Calculated properties

tetragonal AgHg2InTe4 (I-42m), Sb substitutional on Te, 1 out of 16 by MACE-MPA-0+D3(BJ) (machine-learned potential) => substitution energy 0.7 eV
trigonal Bi3Te2S (P-3m1), Zn substitutional on Bi (next to 3 S), 1 out of 18 by r2SCAN+D3(BJ) (remark: doubtful) => substitution energy -0.1 eV
monoclinic In3Al3As4Sb2 (P2), Mg substitutional on In (next to 2 As and 2 Sb), 1 out of 6 by vdW-DF3-opt2 (remark: doubtful: it includes the strain energy of another functional's geometry) => substitution energy -0.2 eV
Y4Zn3In (R-3m), Al substituting for In, 1 in 4 by HSE06 => substitution energy 0.2 eV
monoclinic Ti3SiO8 (Pm), Bi substitutional on Ti (site 3 of 3), 1 out of 6 by WC (remark: doubtful: it includes the strain energy of another functional's geometry) => substitution energy 8.5 eV
rhombohedral LaCuO3, Sc substitutional on La, 1 out of 8 by r²SCAN => substitution energy 1.6 eV
tetragonal RaPo3 (P4/mbm), As substitutional on Po (6-fold site), 1 out of 24 by N12 (remark: doubtful: it includes the strain energy of another functional's geometry) => substitution energy 1.0 eV
tetragonal PtPd6Au (P4/mmm), Cu substitutional on Pt, 1 out of 4 by PBEsol => substitution energy -0.2 eV
Ta2NbMoC3 (R3m), Mn substituting for Ta (3-fold site), 1 in 8 by r²SCAN => substitution energy 0.4 eV
Cd2GeAs4 (Pnma), Au substituting for Cd, 1 in 8 by rMS-RPBEl (remark: doubtful: it includes the strain energy of another functional's geometry) => substitution energy 0.4 eV
monoclinic Pt4Ni2GeSi2 (Pm), As substitutional on Si (site 2 of 2), 1 out of 8 by HSE06 => substitution energy 1.5 eV
rhombohedral InGa2B2As5 (R3m), Si substitutional on B (site 2 of 2), 1 out of 8 by SOGGA (remark: doubtful: it includes the strain energy of another functional's geometry) => substitution energy -0.6 eV